First-principles data

* MgO (Fm-3m), N on O's site next to a vacancy of Mg, charge -1, spin 1, about C2v symmetry: HSE06 (remark: such values missed their lab check; not corrected for spin contamination; values under 150 MHz may be the supercell's) axial ZFS DSS from the spin-spin interaction alone 41940 MHz, unsigned ZFS E value (electron spin dipolar term only) 90 MHz
* 4H-carborundum (P63mc), magnesium–aluminum defect pair (Mg_Si–Al_Si), 4H host, -1 charge state, spin-1 center at hexagonal and quasi-cubic Si sites, symmetry close to Cs: r2SCAN on HSE06 geometries (remark: such values missed their lab check; not corrected for spin contamination) axial ZFS DSS from the spin-spin interaction alone 1884 MHz, unsigned ZFS E value (electron spin dipolar term only) 403 MHz